First-principles data

silver aluminum gallium sulfide Ag$_{3}$AlGa$_{2}$S$_{6}$ (P31c, no. 159), +0.8% uniaxial strain along [11-20]
functional: r²SCAN
c: 13.67 angstrom
crystallographic density D$_{x}$: 5.042 g/cm³
average distance from each atom to its closest neighbor: 2.419 angstrom
shortest Ag nearest-neighbour distance: 2.421 angstrom
first-shell Ag bond distance (max.): 2.753 angstrom
average strain perpendicular to the loading direction: -0.245 %

SnNS$_{3}$ (R-3, no. 148)
functional: rev-vdW-DF2
formation energy: 0.12 eV atom⁻¹

lead gold fluoride PbAuF$_{5}$ (P-1, no. 2)
functional: PBE0+SOC
remark: without LO-TO splitting
ω$_{max}$(Γ): 588 cm⁻¹

HgIn$_{4}$Sb$_{4}$S (R3m, no. 160)
functional: r²SCAN
crystallographic density D$_{x}$: 5.826 g/cm³
average distance from each atom to its closest neighbor: 2.738 angstrom
cell length a: 4.589 angstrom
c: 55.27 angstrom
average of the 4 shortest interatomic distances from the Hg site: 2.773 angstrom